r2SCAN meta-GGA run on Ca2SbTaO6 [R-3], at 6 GPa (remark: without LO-TO splitting) finished: highest zone-center phonon frequency = 774 cm-1
GGA-PBEsol run on orthorhombic CsAsS3 [Immm, orthorhombic] finished: volume = 30.5 Å³/atom
HSE06+D3(BJ) run on orthorhombic C14H9I [Pnma, orthorhombic], under an applied pressure of 1.5 GPa (remark: without LO-TO splitting) finished: highest zone-center phonon frequency = 3240 cm-1
LMBJ run on CuAs2O6 [P-1], -1.6% uniaxial strain along [010] finished: net magnetic moment = 0.11 μB/atom
MACE-MPA-0 (machine-learned potential) run on AlMo3 [Immm] finished: shear modulus (Hill average) = 84.83 GPa, Young's modulus (Hill average) = 227.7 GPa, Poisson's ratio (Hill average) = 0.342, longitudinal speed of sound in a polycrystal = 6.461 km/s, transverse speed of sound in a polycrystal = 3.167 km/s, elastic Debye temperature = 425.1 K
DFT-LDA run on ScGeBiTe4, sheet finished: hole mass (harmonic mean over directions) = 0.423 m_e
MACE-MPA-0 (machine-learned potential) run on monoclinic CoFe4Mn3 [P2/m, monoclinic], under an applied pressure of 15 GPa finished: volume = 10.2 Å³/atom
GGA-PBEsol run on trigonal Ag3FeC6N6 [P-31m, trigonal] finished: volume = 17.6 Å³/atom
optPBE-vdW run on monoclinic IrFeV4Ta2 [Pm, monoclinic], under uniaxial strain of +0.5% in the [010] direction finished: density of states within about 0.2 eV of the Fermi level = 0.720 states/eV per atom
r2SCAN meta-GGA run on Y6Cu6InGe2 [C2/m], at 15 GPa finished: volume = 17.5 Å³/atom
SevenNet-l3i5 (machine-learned potential) run on ZrTaCoSi2 [I-4m2] finished: bulk modulus = 162 GPa
SevenNet-0 (machine-learned potential) run on rhombohedral Sn2Pb2ZnTe5 [R3m, rhombohedral] finished: formation energy = -0.34 eV/atom